compound & case & functional & Wiberg index of the scissile Si–N bond to the leaving group & q$_{IAO}$(central Si) [e] & q$_{IAO}$(leaving N) [e] & Wiberg bond index of the forming Si–O bond \\
\hline
first TS on the Si-N cleavage pathway for OH⁻ attack on the silicon nitride model cluster Si(NH$_2$)$_2$(OH)-NH$_2$ (solvent: water) & 3 further explicit waters, etchant at 1 mol/L, associative path; at this point: Si-O forms and H transfer & ωB97M-V/SMD//B3LYP-D4 & 0.81 & 1.76 & -1.05 & 0.18 \\